First-principles data

When low-density amorphous InGaZnO$_{4}$ (mass density 4.75 g/cm³) containing an H_i defect (168-atom sample no. 5) is calculated with HISS + transition-state theory with r2SCAN prefactors (remark: a learned potential made the glass; the activation energy is too high, to judge by measurements), the log10 of the frequency factor D$_{0}$ for diffusion in cm²/s, charge +1, 100–400 °C is -0.7.
When interstitial H in amorphous In-Zn oxide (In:Zn = 1:3) (153-atom sample no. 7) is calculated with r2SCAN + transition-state theory (remark: a learned potential made the glass; the activation energy is too high, to judge by measurements), the log10 of the frequency factor D$_{0}$ for diffusion in cm²/s, charge +1, 100–400 °C is -0.7.
When an O vacancy in amorphous In-Ga-Zn oxide (In:Ga:Zn = 2:1:1) (171-atom sample no. 4) is calculated with DD-PBE0 + transition-state theory with r2SCAN prefactors (remark: a learned potential made the glass; not checked against measurements; corrected for the glass's own relaxation), the log10 of the frequency factor D$_{0}$ for diffusion in cm²/s, charge +2, 100–400 °C is -2.2.
When an O vacancy in amorphous In-Zn oxide (In:Zn = 1:5) (150-atom sample no. 4) is calculated with HISS + transition-state theory with r2SCAN prefactors (remark: a learned potential made the glass; not checked against measurements), the log10 of the frequency factor D$_{0}$ for diffusion in cm²/s, charge +2, 100–400 °C is -0.9.
When interstitial H in amorphous In-Zn oxide (In:Zn = 2:1) (168-atom sample no. 8) is calculated with HISS + transition-state theory with r2SCAN prefactors (remark: a learned potential made the glass; the activation energy is too high, to judge by measurements; corrected for the glass's own relaxation), the log10 of the frequency factor D$_{0}$ for diffusion in cm²/s, charge +1, 100–400 °C is -0.4.
When H_i in a-In-Zn-O (In:Zn = 5:1) (174-atom sample no. 7) is calculated with HSE06 (relaxed in HSE06) + transition-state theory with r2SCAN prefactors (remark: a learned potential made the glass; the activation energy is too high, to judge by measurements), the log10 of the frequency factor D$_{0}$ for diffusion in cm²/s, charge +1, 100–400 °C is -1.9.